Calculated properties

When Zn₂Au₂Sr₃Sb₄ (P-3m1) is calculated with r2SCAN+rVV10, the occupation n_5d per Au atom is 9.8, the occupied Au 5d band center relative to the Fermi level is -5.27 eV, the occupation n_3d per Zn atom is 10, the occupied Zn 3d band center relative to the Fermi level is -7.86 eV, the occupation n_5s per Sb atom is 1.8 and the occupied Sb 5s band center relative to the Fermi level is -9.90 eV.
When OsLuH₅ (Cmcm) is calculated with r²SCAN, the occupation n_5d per Lu atom is 1.9, the occupied Lu 5d band center relative to the valence band maximum is -3.87 eV, the occupation n_4f per Lu atom is 14, the occupied Lu 4f band center relative to the valence band maximum is -4.51 eV, the occupation n_5d per Os atom is 7.2 and the occupied Os 5d band center relative to the valence band maximum is -2.38 eV.